{"compound": "Mo2OsAl4B2", "space_group": "Cmmm", "system": "spin-orbit: if heavy", "method": "Ziman's formula (on r2SCAN's electron-phonon coupling, with PBEsol's spin-orbit correction)", "d ln ρe-ph/dT at room temperature (r2SCAN, SOC-corrected where applicable) [% per K]": 0.431}
{"compound": "Co9SnGe8", "space_group": "P-6m2", "system": "spin-orbit: if heavy", "method": "Ziman's formula (on r2SCAN's electron-phonon coupling, with PBEsol's spin-orbit correction)", "d ln ρe-ph/dT at room temperature (r2SCAN, SOC-corrected where applicable) [% per K]": 0.367}
{"compound": "LaThAs2", "space_group": "R-3m", "system": "spin-orbit: if heavy", "method": "Ziman's formula (on r2SCAN's electron-phonon coupling, with PBEsol's spin-orbit correction)", "d ln ρe-ph/dT at room temperature (r2SCAN, SOC-corrected where applicable) [% per K]": 0.354}
{"compound": "Mg3Ta3Pd4", "space_group": "P4/mmm", "system": "spin-orbit: if heavy", "method": "Ziman's formula (on r2SCAN's electron-phonon coupling, with PBEsol's spin-orbit correction)", "d ln ρe-ph/dT at room temperature (r2SCAN, SOC-corrected where applicable) [% per K]": 0.352}
{"compound": "TaGeSi", "space_group": "I4mm", "system": "spin-orbit: if heavy", "method": "Ziman's formula (on r2SCAN's electron-phonon coupling, with PBEsol's spin-orbit correction)", "d ln ρe-ph/dT at room temperature (r2SCAN, SOC-corrected where applicable) [% per K]": 0.383}
{"compound": "Hf2CN", "space_group": "P4/mmm", "system": "spin-orbit: if heavy", "method": "Ziman's formula (on r2SCAN's electron-phonon coupling, with PBEsol's spin-orbit correction)", "d ln ρe-ph/dT at room temperature (r2SCAN, SOC-corrected where applicable) [% per K]": 0.450}
{"compound": "Ti2AuN MAX phase", "method": "Ziman's formula (on r2SCAN's electron-phonon coupling, with PBEsol's spin-orbit correction)", "d ln ρe-ph/dT at room temperature (r2SCAN, SOC-corrected where applicable) [% per K]": 0.414}
{"compound": "SrHf2N3", "space_group": "P-3m1", "system": "spin-orbit: if heavy", "method": "Ziman's formula (on r2SCAN's electron-phonon coupling, with PBEsol's spin-orbit correction)", "d ln ρe-ph/dT at room temperature (r2SCAN, SOC-corrected where applicable) [% per K]": 0.437}
{"compound": "Pd3PtZn4", "space_group": "I4/mmm", "system": "spin-orbit: if heavy", "method": "Ziman's formula (on r2SCAN's electron-phonon coupling, with PBEsol's spin-orbit correction)", "d ln ρe-ph/dT at room temperature (r2SCAN, SOC-corrected where applicable) [% per K]": 0.351}
{"compound": "Ta2ZnAl5", "space_group": "P4/mmm", "system": "spin-orbit: if heavy", "method": "Ziman's formula (on r2SCAN's electron-phonon coupling, with PBEsol's spin-orbit correction)", "d ln ρe-ph/dT at room temperature (r2SCAN, SOC-corrected where applicable) [% per K]": 0.391}
{"compound": "HfZr3N4", "space_group": "P-3m1", "system": "spin-orbit: if heavy", "method": "Ziman's formula (on r2SCAN's electron-phonon coupling, with PBEsol's spin-orbit correction)", "d ln ρe-ph/dT at room temperature (r2SCAN, SOC-corrected where applicable) [% per K]": 0.457}
{"compound": "Y2BiTe", "space_group": "P63/mmc", "system": "spin-orbit: if heavy", "method": "Ziman's formula (on r2SCAN's electron-phonon coupling, with PBEsol's spin-orbit correction)", "d ln ρe-ph/dT at room temperature (r2SCAN, SOC-corrected where applicable) [% per K]": 0.350}